Computed values

Task: estimate the r2SCAN+rVV10 result for In2BiCsCl6 (#146).
Answer: distance between the nearest bismuth and chlorine atoms 2.72 Å, distance between the nearest indium and chlorine atoms 2.96 Å and distance between the nearest cesium and chlorine atoms 3.31 Å

Q: What does r2SCAN give for TaVW (Imma)?
A: The nearest-neighbour V–V distance is 2.55 Å, the distance between the nearest vanadium and tungsten atoms is 2.57 Å and the distance between the nearest tantalum and tungsten atoms is 3.01 Å.

Task: estimate the r2SCAN+rVV10 result for PaScI6 (#12).
Answer: distance between the nearest scandium and iodine atoms 2.92 Å and distance between the nearest protactinium and iodine atoms 3.06 Å

Task: estimate the r2SCAN result for Zr2AuAl3 (R-3m).
Answer: distance between the nearest gold and aluminum atoms 2.64 Å and distance between the nearest zirconium and aluminum atoms 3.11 Å

Q: What does r2SCAN give for Cu2CoGeSe4 (Pmn21)?
A: The distance between the nearest cobalt and selenium atoms is 2.38 Å, the distance between the nearest copper and selenium atoms is 2.39 Å and the distance between the nearest germanium and selenium atoms is 2.39 Å.

Q: What does r2SCAN+rVV10 give for LaAt4 (#2)?
A: The nearest-neighbour At–At distance is 3.05 Å and the distance between the nearest lanthanum and astatine atoms is 3.23 Å.

Q: What does r2SCAN give for Zn2La4N (#12)?
A: The distance between the nearest lanthanum and nitrogen atoms is 2.53 Å and the nearest-neighbour Zn–Zn distance is 2.79 Å.

Q: What does r2SCAN+rVV10 give for SCl7I (#14)?
A: The distance between the nearest sulfur and chlorine atoms is 2.01 Å and the distance between the nearest iodine and chlorine atoms is 2.46 Å.